Simulation summary

indium gallium aluminum phosphide InGa₃Al₂P₆ (space group C2), point defect Pᵢ⁰, 36-atom cell, μi = μi(pure element)
functional: BEEF-vdW
remark: doubtful: it includes the strain energy of another functional's geometry
E_form: 3.38 eV

Ta2NbWC3 (space group R3m), Cr substituting for Nb, 1 in 4
functional: r2SCAN
substitution energy: 1.85 eV

tavorite-type VPO₄F, point defect Va_V⁰, 28-atom host supercell
functional: HSE06
calculated largest Eg near the Fermi energy: 0.841 eV
calculated gap between the highest occupied and lowest unoccupied levels: 0.338 eV
total spin moment ms of the cell: 1 μB
maximum spin magnetic moment on a single atom: 0.312 μB

intermetallic Co₂Cu₅ (space group Immm)
functional: HSE06
electronic density of states near the Fermi level (within about 0.4 eV): 0.269 states/eV per atom
electron spin polarization in an energy window around EF: -23.48 %
maximum spin magnetic moment on a single atom: 2.176 μB

Ge₃C(11-20) (space group R-3m), 7.3 Å thin film
functional: MACE-MPA-0 (machine-learned potential)
surface energy per unit area: 0.45 J/m2

Sn₂Ge₃Si₇ (space group Pm), point defect Va_Si⁰ (site 1 of 7), 24-atom host supercell
functional: r2SCAN
calculated gap between the highest occupied and lowest unoccupied levels: 0.000 eV

zirconium cobalt germanide ZrCoGe (space group P4/nmm), (001) facet, 6.4 Å thin film
functional: LDA
electronic density of states near the Fermi level (within about 0.2 eV): 1.101 states/eV per atom
electron spin polarization in an energy window around EF: 0.29 %
maximum spin magnetic moment on a single atom: 0.103 μB

trigonal Ge₂Bi₂Te₅, point defect Va_Te⁰ (next to 3 Ge), 36-atom cell, μi = μi(pure element)
functional: rev-vdW-DF2
E_form: 2.12 eV

Sc2In2GaN5 (space group Immm), (010) surface, 4.6 Å film
functional: PBEsol
surface energy per unit area: 0.94 J/m2

intermetallic MgPt₅Ag₂(100) (space group I4/mmm), 5.9 Å thin film
functional: PBEsol
surface energy per unit area: 1.89 J/m2

scandium indium sulfide ScInS₃ (space group Cc), point defect Cl_S (next to 2 In and 1 Sc), 1 out of 18
functional: r2SCAN+D3(BJ)
remark: doubtful
total spin moment ms of the cell: 0.185 μB
maximum spin magnetic moment on a single atom: 0.025 μB

intermetallic BaRh₂In₉ (space group P6/mmm), point defect Pd_Rh, 1 out of 4
functional: PBEsol
electronic density of states near the Fermi level (within about 0.4 eV): 0.355 states/eV per atom